When L10 PdPt (space group P4/mmm) is calculated with EAM (force field), the total energy with respect to the CuPt structure type is 13.94 meV/atom.